Calculated properties

| Compound | Case | Functional | ⟨r(Ti–O_carboxyl)⟩ [Å] | Mean coordination bond length ⟨Ti–N(amine)⟩ [Å] | Mean bond length ⟨Ti–OH⟩ [Å] | Average Ti–O distance to the coordinated water molecules [Å] | Number of H-bonds donated by the solute to the outer waters | Number of hydrogen bonds accepted from outer-sphere water molecules |
|---|---|---|---|---|---|---|---|---|
| [Ti(C6H6NO6)(OH)(H2O)] (solvent: water) | octahedral, singlet, ligand bound by 1 amine N and 3 carboxyl O; ligand, in any protonation state: nitrilotriacetate | B3LYP-D4/C-PCM with 12 explicit outer waters | 1.959 | 2.356 | 1.749 | 2.025 | 3 | 5 |